{"compound": "Bi2NiV6", "space_group": "#189", "method": "PET-OMat-S (machine-learned potential)", "formation energy from the elements [eV atom⁻¹]": 0.28}
{"compound": "Co3Fe2Zn", "space_group": "#164", "method": "MACE-MPA-0 (machine-learned potential)", "formation energy from the elements [eV atom⁻¹]": -0.05}
{"compound": "Ba2SnAs2", "space_group": "Immm", "method": "r2SCAN", "formation energy from the elements [eV atom⁻¹]": -0.99}
{"compound": "CCuNb2S2", "space_group": "#156", "method": "r2SCAN", "formation energy from the elements [eV atom⁻¹]": -0.88}
{"compound": "PbTaO3", "space_group": "Pm-3m", "method": "r2SCAN", "formation energy from the elements [eV atom⁻¹]": -2.25}
{"compound": "ReV4", "space_group": "#87", "method": "r2SCAN", "formation energy from the elements [eV atom⁻¹]": -0.25}
{"compound": "Mo2CrRhN", "space_group": "P4/mmm", "method": "HSE06", "remark": "doubtful: it includes the strain energy of another functional's geometry", "formation energy from the elements [eV atom⁻¹]": -0.16}
{"compound": "B5N2PSb2", "space_group": "#119", "method": "r2SCAN", "formation energy from the elements [eV atom⁻¹]": 0.37}
{"compound": "AgAlSe2", "space_group": "#160", "method": "HSE06", "remark": "doubtful: it includes the strain energy of another functional's geometry", "formation energy from the elements [eV atom⁻¹]": -0.59}
{"compound": "B2GaIn4P7", "space_group": "#44", "method": "LDA", "remark": "doubtful: it includes the strain energy of another functional's geometry", "formation energy from the elements [eV atom⁻¹]": -0.09}
{"compound": "Ga5In2P6Sb", "space_group": "#160", "method": "PBEsol", "formation energy from the elements [eV atom⁻¹]": -0.26}
{"compound": "TaRh", "space_group": "Pm-3m", "method": "RPA@PBEsol", "remark": "doubtful: it includes the strain energy of another functional's geometry", "formation energy from the elements [eV atom⁻¹]": -0.27}
{"compound": "InScZr4", "space_group": "#65", "method": "r2SCAN+SOC", "formation energy from the elements [eV atom⁻¹]": -0.20}
{"compound": "U2Mn", "space_group": "P6/mmm", "method": "r2SCAN", "remark": "doubtful", "formation energy from the elements [eV atom⁻¹]": -0.03}
{"compound": "P2Sc3Sn", "space_group": "#194", "method": "rMS-RPBEl", "formation energy from the elements [eV atom⁻¹]": -1.26}
{"compound": "BGaO4Sr", "space_group": "#62", "method": "r2SCAN", "formation energy from the elements [eV atom⁻¹]": -2.70}
{"compound": "Au4Ga4TeSe7", "space_group": "Pm", "method": "PBEsol", "formation energy from the elements [eV atom⁻¹]": -0.28}
{"compound": "GeNO2Sc", "space_group": "#24", "method": "RPA@r2SCAN", "formation energy from the elements [eV atom⁻¹]": -1.89}
{"compound": "Li3O4V", "space_group": "#139", "method": "LDA", "remark": "doubtful: it includes the strain energy of another functional's geometry", "formation energy from the elements [eV atom⁻¹]": -2.43}
{"compound": "Ca2CoO6Os", "space_group": "#87", "method": "PBEsol", "formation energy from the elements [eV atom⁻¹]": -1.86}
{"compound": "PbSSe", "space_group": "#10", "method": "HSE06", "remark": "doubtful: it includes the strain energy of another functional's geometry", "formation energy from the elements [eV atom⁻¹]": -0.29}
{"compound": "LaS6Sc3", "space_group": "#44", "method": "r2SCAN", "formation energy from the elements [eV atom⁻¹]": -2.16}
{"compound": "AgCo3Sn3", "space_group": "#8", "method": "r2SCAN", "remark": "doubtful: it includes the strain energy of another functional's geometry", "formation energy from the elements [eV atom⁻¹]": 0.22}
{"compound": "La2YNi9", "space_group": "R-3m", "method": "PBEsol", "formation energy from the elements [eV atom⁻¹]": -0.35}
{"compound": "Ag2Ga2STe3", "space_group": "Pm", "system": "P1 order with 50% unlike pairs", "method": "HSE06", "remark": "doubtful: it includes the strain energy of another functional's geometry", "formation energy from the elements [eV atom⁻¹]": -0.31}
{"compound": "GeNbV2", "space_group": "#40", "method": "PBEsol", "formation energy from the elements [eV atom⁻¹]": -0.32}
{"compound": "ReSSe", "space_group": "#6", "method": "PET-OMat-S (machine-learned potential)", "remark": "doubtful: it includes the strain energy of another functional's geometry", "formation energy from the elements [eV atom⁻¹]": -0.27}
{"compound": "Cr2MnPbSe6", "space_group": "#146", "method": "r2SCAN", "formation energy from the elements [eV atom⁻¹]": -0.63}
{"compound": "FH4K5", "space_group": "#166", "method": "vdW-DF", "formation energy from the elements [eV atom⁻¹]": -0.94}
{"compound": "Nb2Ru", "space_group": "#139", "method": "SCAN+rVV10", "formation energy from the elements [eV atom⁻¹]": -0.25}
{"compound": "Ni2Te6V", "space_group": "#12", "method": "rVV10", "formation energy from the elements [eV atom⁻¹]": -0.15}
{"compound": "AgRu5Ta4", "space_group": "#12", "method": "PET-MAD-S 1.6 (machine-learned potential)", "formation energy from the elements [eV atom⁻¹]": -0.25}